Simulation summary

At the optB88-vdW level, TiAu3 (R-3m, #166) shows a net magnetic moment of 0.47 μB/atom.